Pb2Si3Ge3 (Cm) was studied in HSE06, where its theoretical bandgap equals 0.00 eV.
Within HSE06, hexagonal In2N (P63mc) (with the lattice vectors of Sc2N) is found to have a theoretical bandgap of 0.00 eV.
tetragonal MgZnO2 (I41/amd) (-1.5% (001) biaxial strain) was studied in GW (G0W0@r2SCAN), where its theoretical bandgap equals 4.12 eV. In experiments on Mg0.5Zn0.5O (alloy), the band gap is 4.5 eV (film).
orthorhombic Ba2Mn4PbGe3 (Amm2) was studied in SOGGA, where its theoretical bandgap equals 0.00 eV.
monoclinic Ba2Cu2HfSeS4 (C2/m) was studied in WC (remark: doubtful: the gap is so narrow that the bands may be crossed or inverted), where its theoretical bandgap equals 0.03 eV.
Within M11-L, trigonal Ga3Al2BAs6 (P3m1) (+0.8% (0001) biaxial strain) is found to have a theoretical bandgap of 0.36 eV.
Mg2Zn4SeTe5 (P3m1) was studied in HSEsol, where its theoretical bandgap equals 1.58 eV.
Within r2SCAN, zinc blende CdS (F-43m) (ε_[001] = -1%, uniaxial) is found to have a theoretical bandgap of 1.52 eV. When unstrained CdS (sphalerite, F-43m) is measured, the band gap is 2.42 eV (298 K).
RbAgZrF6 (P312) was studied in HSE06, where its theoretical bandgap equals 5.39 eV.
Within HSEsol, monoclinic Ga2ZnSnN4 (Pm) is found to have a theoretical bandgap of 1.45 eV.
tetragonal BeAgAuGeS4 (I-4) was studied in LDA, where its theoretical bandgap equals 0.24 eV.
orthorhombic SrMnIrAs2 (F222) was studied in HSE06 (remark: doubtful: it relaxed to a cell whose proportions differ from the given one's by over 8%), where its theoretical bandgap equals 0.00 eV.
monoclinic Ba2PdPtH8 (C2/m) was studied in MS1, where its theoretical bandgap equals 2.42 eV.
rhombohedral HgGa4Sb4Te (R3m) (+2% strain along the [11-20] axis, no transverse cell relaxation) was studied in HSE06, where its theoretical bandgap equals 0.33 eV.
Within WC, Mn2Co3Al (Cmmm) (+2.25% biaxial strain in the (100) plane, other dimensions held) is found to have a theoretical bandgap of 0.00 eV.
monoclinic Co2Ni4Pt3 (C2/m) was studied in r2SCAN+rVV10, where its theoretical bandgap equals 0.00 eV.